Calculations on ReZnO3 [R-3, #148] with DFT-PBEsol yield a m_e* of 1.31 m_0.
With r²SCAN+rVV10, we obtain for ordered CdSn0.5Ge0.5P2 [I-4, #82] a m_e* of 0.09 m_0.